Simulation summary

crystal & space group & case & theory & remark & result \\
\hline
FePd3Au & C2/c & (001) surface, 6.7 Å film & DFT-HSE06 & - & N(E) within ~0.2 eV of EF 0.276 states/eV per atom; near-EF spin polarization -12.29 %; largest single-site spin moment (m_max) 3.654 μB \\
MgVGe & P4/nmm & - & TASK & - & N(E) within ~0.2 eV of EF 0.491 states/eV per atom \\
BiNbTiZr5 & Amm2, orthorhombic & - & DFT-PBEsol & - & volume 21.1 Å³ per atom \\
TiMo3Se7Te & P1 & neutral O interstitial, 24-atom cell & DFT-r2SCAN & doubtful: the average over energy may be far from the value at the Fermi level itself, and can even change the other way & N(E) within ~0.4 eV of EF 0.156 states/eV per atom \\
In4ZnBa & Cmcm, orthorhombic & - & HSE12s & doubtful & N(E) within ~0.4 eV of EF 0.326 states/eV per atom \\
In5N2As3 & Imm2, orthorhombic & point defect S_As (site 1 of 2), 1 in 9 & r2SCAN+SOC & - & N(E) within ~0.4 eV of EF 0.116 states/eV per atom \\
GaCo4Sc5 & P4/mmm, tetragonal & - & DFT-HSE06 & doubtful & magnetic moment 0.15 μB/atom \\
Bi2In8Au & - & thin film exposing the (100) face, about 8 Å thick (on the ordered crystal's own axes), with Ag for the outermost In & DFT-HSE06 & - & E_vac − EF 4.03 eV \\
famatinite-type Cu3AsSe4 & - & point defect Ir_Cu (site 2 of 2), 1 in 12 & DFT-r2SCAN & - & substitutional energy 1.22 eV \\
AgPdSc2(110) & P4/mmm, tetragonal & 7.0 Å film & DFT-r2SCAN & - & E_vac − EF 3.49 eV \\
RuV3(001) & Cmcm, orthorhombic & 4.2 Å film & r2SCAN+SOC & - & theoretical band gap 0.00 eV \\
Al2AuBaGe & I4mm, tetragonal & point defect V_Ge^{0}, 25-atom cell & MVS & - & N(E) within ~0.4 eV of EF 0.356 states/eV per atom \\
CuCo2Sc4 & R-3m, rhombohedral & - & DFT-PBEsol & without LO-TO splitting & top zone-centre optical mode 268 cm⁻¹ \\
Mo4TiS8Se2 & - & point defect Re_Mo (site 2 of 4) in a sheet, 1 in 8 & HSEsol & doubtful & net magnetic moment of the simulation cell (spin only) 0.000 μB; largest single-site spin moment (m_max) 0.000 μB \\
CoFe7 & Fmmm, orthorhombic & point defect Pt_Co, 1 in 4 & DFT-PBEsol & doubtful & substitutional energy 0.02 eV \\
MoV2Ti & - & thin film exposing the (110) face, about 9 Å thick & DFT-r2SCAN & - & E_vac − EF 4.59 eV \\
Ga6P4AsSb & P3m1, trigonal & point defect Ge_P (site 4 of 4), 1 in 16 & DFT-PBEsol & doubtful & net magnetic moment of the simulation cell (spin only) 0.178 μB; largest single-site spin moment (m_max) 0.016 μB \\
Al3Fe4Si(110) & P4/mmm, tetragonal & 4.0 Å film & DFT-HSE06 & - & N(E) within ~0.2 eV of EF 0.234 states/eV per atom; largest single-site spin moment (m_max) 2.951 μB \\
Ga2Ni2Ca(100) & I4/mmm, tetragonal & 8.1 Å film & DFT-HSE06 & - & N(E) within ~0.2 eV of EF 0.401 states/eV per atom \\
Zn3Sr(11-20) & R-3m, rhombohedral & 6.5 Å film & OFR2 & - & N(E) within ~0.2 eV of EF 0.637 states/eV per atom \\
Ca2Rh4Sn3Sb & C222 & Bi substituting for Sn (4-fold site), 1 in 9 & MACE-MPA-0 (machine-learned potential) & - & substitutional energy 0.56 eV \\
ReMnBa2O6 & I4/mmm, tetragonal & point defect V_Ba^{0}, 30-atom cell & DFT-HSE06 & - & N(E) within ~0.4 eV of EF 0.168 states/eV per atom; near-EF spin polarization -64.76 %; net magnetic moment of the simulation cell (spin only) 14 μB; largest single-site spin moment (m_max) 4.243 μB \\
BiMnO4 & Cmmm, orthorhombic & point defect Mg_Mn, 1 in 4 & PBEsol+DMFT & - & highest long-lived on-site d-electron moment in the paramagnetic (PM) phase 4.354 μB; largest instantaneous d-shell magnetic moment 4.431 μB \\
AlIn3N3P(11-20) & P3m1, trigonal & 3.5 Å film & DFT-PBEsol & - & CBM depth below vacuum 3.76 eV \\